Simulation summary

When As1 Hg3 I1 Se4 in P6₃mc is calculated with r²SCAN+rVV10, the formation energy is -0.25 eV/atom.
We ran DFT-r2SCAN on Bi1 Pb1 Rh2 in P6̄m2 and found that its formation energy is -0.18 eV/atom.